Computed values

Q: What does PET-OMat-S (machine-learned potential) give for Fe5Pt2PdNi2(110) surface [#123] (film thickness 3.7 Å)?
A: The specific surface energy is 2.11 J/m2.

Task: estimate the r2SCAN+rVV10 result for Mg4NiAu2(10-10) surface [#166] (film thickness 3.9 Å).
Answer: specific surface energy 1.26 J/m2

Task: estimate the r2SCAN+SOC result for RhSn(10-10) surface [#194] (film thickness 10.1 Å) (remark: doubtful: it includes the strain energy of another functional's geometry).
Answer: specific surface energy 1.21 J/m2

Q: What does SCAN+rVV10 give for the (001) surface of NaMoF6 [Fm-3m] (12.5 Å film) (remark: doubtful: it includes the strain energy of another functional's geometry)?
A: The specific surface energy is 0.04 J/m2.

Q: What does HSE06 give for the (110) surface of TiTaWAl [P4mm] (4.6 Å film) (remark: doubtful: it includes the strain energy of another functional's geometry)?
A: The specific surface energy is 2.48 J/m2.

Task: estimate the PET-MAD-S 1.6 (machine-learned potential) result for Cd4HgS4Te(010) surface [#8] (film thickness 6.3 Å).
Answer: specific surface energy 0.40 J/m2

Task: estimate the PBEsol result for Ru2Rh2Co3(11-20) surface [#160] (film thickness 5.2 Å).
Answer: specific surface energy 2.83 J/m2

Q: What does WC give for the (010) surface of Cs3NaTe4 [Immm] (9.7 Å film) (remark: doubtful: it includes the strain energy of another functional's geometry)?
A: The specific surface energy is 0.33 J/m2.

Task: estimate the r2SCAN result for Mn2CoSn(110) surface [#216] (film thickness 6.3 Å) (remark: doubtful: it includes the strain energy of another functional's geometry).
Answer: specific surface energy 0.90 J/m2

Q: What does PET-OMAD-S (machine-learned potential) give for SrB2C2(101) surface [#140] (film thickness 8.9 Å)?
A: The specific surface energy is 1.30 J/m2.

Q: What does EAM (force field) give for Ta2W2Mo(11-20) surface [#166] (film thickness 9.0 Å)?
A: The specific surface energy is 2.28 J/m2.

Task: estimate the mBEEF result for RhPt3(11-20) surface [#166] (film thickness 8.2 Å) (remark: doubtful: it includes the strain energy of another functional's geometry).
Answer: specific surface energy 2.11 J/m2

Task: estimate the WC result for the (100) surface of NbPd4 [I4/m] (15.6 Å film) (remark: doubtful: it includes the strain energy of another functional's geometry).
Answer: specific surface energy 2.36 J/m2

Q: What does LDA give for Ag3Sn(100) surface [#139] (film thickness 6.3 Å) (remark: doubtful: it includes the strain energy of another functional's geometry)?
A: The specific surface energy is 1.05 J/m2.

Q: What does r2SCAN give for Fe5Al4Si(110) surface [#123] (film thickness 8.0 Å)?
A: The specific surface energy is 1.93 J/m2.

Task: estimate the PBEsol result for the (100) surface of TaNbIn [I4mm] (8.7 Å film).
Answer: specific surface energy 2.41 J/m2

Task: estimate the r2SCAN result for the (110) surface of Cs2AgRhF6 [Fm-3m] (9.3 Å film).
Answer: specific surface energy 0.44 J/m2

Q: What does PBEsol give for KVSe2(11-20) surface [#194] (film thickness 3.5 Å) (remark: doubtful: the cells may differ in a second way, such as a distortion that only some of them made, so their differences needn't come from the stated change)?
A: The specific surface energy is 0.49 J/m2.

Q: What does EAM (force field) give for FeCo4Ni8(100) surface [#12] (film thickness 3.9 Å)?
A: The specific surface energy is 2.21 J/m2.

Q: What does HSE06 give for Na2ThP2(11-20) surface [#164] (film thickness 10.9 Å)?
A: The specific surface energy is 0.87 J/m2.

Task: estimate the HSE06 result for Ba2RhNi2(10-10) surface [#166] (film thickness 3.7 Å) (remark: doubtful: it includes the strain energy of another functional's geometry).
Answer: specific surface energy 0.54 J/m2

Q: What does vdW-DF3-opt2 give for the (10-10) surface of Zr3FeAl3Si2 [P-62m] (22.8 Å film) (remark: doubtful: it includes the strain energy of another functional's geometry)?
A: The specific surface energy is 1.73 J/m2.

Task: estimate the WC result for BaGa3Al(100) surface [#107] (film thickness 13.6 Å) (remark: doubtful: it includes the strain energy of another functional's geometry).
Answer: specific surface energy 0.81 J/m2

Task: estimate the r2SCAN+rVV10 result for Sc3Rh2(0001) surface [#164] (film thickness 11.0 Å) (remark: doubtful: it includes the strain energy of another functional's geometry).
Answer: specific surface energy 1.20 J/m2